Simulation summary

Sc2Ir3Ga5 (Cmc21) was studied in r²SCAN, where its average Bader charge of Sc equals 1.63 e, its average Bader charge of Ir equals -1.67 e and its average Bader charge of Ga equals 0.35 e. FrGd2F7 (Cmmm) was studied in r²SCAN, where its average Bader charge of Fr equals 0.95 e, its average Bader charge of Gd equals 2.35 e and its average Bader charge of F equals -0.81 e. C8H14ClN3O4 (P-1) was studied in r2SCAN+rVV10, where its average Bader charge of C equals 0.74 e, its average Bader charge of H equals 0.17 e, its average Bader charge of O equals -1.09 e, its average Bader charge of N equals -1.07 e and its average Bader charge of Cl equals -0.75 e. Within r2SCAN+U+rVV10, KTi2Br6 (C2/m) is found to have an average Bader charge of K of 0.86 e, an average Bader charge of Ti of 1.67 e and an average Bader charge of Br of -0.70 e. Within r²SCAN, RhTaTi (C2/m) is found to have an average Bader charge of Ti of 1.20 e, an average Bader charge of Ta of 0.23 e and an average Bader charge of Rh of -1.43 e. Within r²SCAN, Zr3Cu4Si6 (I4/mmm) is found to have an average Bader charge of Zr of 1.51 e, an average Bader charge of Cu of -0.29 e and an average Bader charge of Si of -0.56 e. C$_{2}$H$_{4}$N$_{2}$O$_{4}$ (P-1) was studied in r2SCAN+rVV10, where its average Bader charge of C equals 1.30 e, its average Bader charge of H equals 0.20 e, its average Bader charge of O equals -0.83 e and its average Bader charge of N equals -0.03 e. La3Au3Bi4 (I-43d) was studied in r2SCAN+rVV10, where its average Bader charge of La equals 1.60 e, its average Bader charge of Au equals -1.04 e and its average Bader charge of Bi equals -0.41 e. Within r²SCAN, GaInPdZn (I4mm) is found to have an average Bader charge of Pd of -0.62 e, an average Bader charge of Zn of 0.21 e, an average Bader charge of In of 0.06 e and an average Bader charge of Ga of 0.35 e. La$_{2}$PdPtZn (P2$_{1}$/m) was studied in r²SCAN, where its average Bader charge of La equals 1.42 e, its average Bader charge of Pd equals -1.40 e, its average Bader charge of Pt equals -1.39 e and its average Bader charge of Zn equals -0.04 e. Within r2SCAN+rVV10, C$_{4}$H$_{9}$ClN$_{2}$ (C2/c) is found to have an average Bader charge of C of 0.28 e, an average Bader charge of H of 0.26 e, an average Bader charge of N of -1.34 e and an average Bader charge of Cl of -0.78 e. Hf$_{3}$NZr (Immm) was studied in r²SCAN, where its average Bader charge of Hf equals 0.37 e, its average Bader charge of Zr equals 0.94 e and its average Bader charge of N equals -2.03 e. LaOSb (C2/m) was studied in r²SCAN, where its average Bader charge of La equals 1.97 e, its average Bader charge of Sb equals -0.60 e and its average Bader charge of O equals -1.38 e. Bi$_{4}$Te$_{3}$ (R-3m) was studied in r2SCAN+rVV10, where its average Bader charge of Bi equals 0.39 e and its average Bader charge of Te equals -0.53 e. Within r²SCAN, Ag$_{4}$Y$_{3}$ (I4/mmm) is found to have an average Bader charge of Y of 1.34 e and an average Bader charge of Ag of -0.95 e. Within r2SCAN+rVV10, AgBr$_{5}$Sr$_{2}$ (C2/c) is found to have an average Bader charge of Ag of 0.50 e, an average Bader charge of Sr of 1.61 e and an average Bader charge of Br of -0.74 e. C$_{10}$H$_{14}$O$_{5}$ (Cc) was studied in r2SCAN+rVV10, where its average Bader charge of C equals 0.52 e, its average Bader charge of H equals 0.06 e and its average Bader charge of O equals -1.19 e. CaCl$_{6}$Rb$_{2}$Sr (P2$_{1}$/c) was studied in r2SCAN+rVV10, where its average Bader charge of Rb equals 0.87 e, its average Bader charge of Sr equals 1.62 e, its average Bader charge of Ca equals 1.60 e and its average Bader charge of Cl equals -0.83 e. AlFeMnS$_{4}$ (P4$_{1}$22) was studied in r²SCAN, where its average Bader charge of Mn equals 1.24 e, its average Bader charge of Fe equals 1.35 e, its average Bader charge of Al equals 2.37 e and its average Bader charge of S equals -1.24 e. I$_{6}$K$_{2}$LiSb (R3) was studied in r2SCAN+rVV10, where its average Bader charge of K equals 0.85 e, its average Bader charge of Li equals 0.91 e, its average Bader charge of Sb equals 1.09 e and its average Bader charge of I equals -0.62 e. Au$_{6}$La$_{2}$Zn (P-3m1) was studied in r²SCAN, where its average Bader charge of La equals 1.73 e, its average Bader charge of Au equals -0.66 e and its average Bader charge of Zn equals 0.49 e. CsC2O2 (C2/m) was studied in r²SCAN, where its average Bader charge of Cs equals 0.91 e, its average Bader charge of C equals 0.84 e and its average Bader charge of O equals -1.30 e. Mg$_{3}$RhSn$_{2}$ (Immm) was studied in r²SCAN, where its average Bader charge of Mg equals 1.54 e, its average Bader charge of Rh equals -1.73 e and its average Bader charge of Sn equals -1.45 e. Within r²SCAN, Co$_{3}$MgNb$_{2}$Sb$_{3}$ (Cc) is found to have an average Bader charge of Mg of 1.61 e, an average Bader charge of Nb of 1.17 e, an average Bader charge of Co of -0.83 e and an average Bader charge of Sb of -0.48 e. Within r²SCAN, B$_{2}$Ca$_{2}$Pt$_{7}$Sr (R-3m) is found to have an average Bader charge of Sr of 1.39 e, an average Bader charge of Ca of 1.42 e, an average Bader charge of Pt of -0.70 e and an average Bader charge of B of 0.32 e. Mg3Zn3Ga8 (Immm) was studied in r²SCAN, where its average Bader charge of Mg equals 1.56 e, its average Bader charge of Zn equals -0.19 e and its average Bader charge of Ga equals -0.51 e. In$_{2}$O$_{6}$SnSr (R3) was studied in r²SCAN, where its average Bader charge of Sr equals 1.62 e, its average Bader charge of In equals 1.94 e, its average Bader charge of Sn equals 2.51 e and its average Bader charge of O equals -1.33 e. CaGeMg$_{2}$ (P4/nmm) was studied in r²SCAN, where its average Bader charge of Ca equals 1.34 e, its average Bader charge of Mg equals 0.80 e and its average Bader charge of Ge equals -2.93 e. Ba$_{3}$Ge$_{16}$Rh$_{4}$ (I4/mmm) was studied in r²SCAN, where its average Bader charge of Ba equals 1.28 e, its average Bader charge of Rh equals -0.77 e and its average Bader charge of Ge equals -0.05 e. half-Heusler titanium cobalt antimonide (F-43m) was studied in r²SCAN, where its average Bader charge of Ti equals 1.38 e, its average Bader charge of Co equals -0.94 e and its average Bader charge of Sb equals -0.44 e. ClLiO$_{2}$Te (P2$_{1}$/m) was studied in r2SCAN+rVV10, where its average Bader charge of Li equals 0.91 e, its average Bader charge of Te equals 2.34 e, its average Bader charge of Cl equals -0.70 e and its average Bader charge of O equals -1.27 e. Within r²SCAN, Eu$_{4}$O$_{19}$Os$_{6}$ (I23) is found to have an average Bader charge of Eu of 1.98 e, an average Bader charge of Os of 2.16 e and an average Bader charge of O of -1.10 e.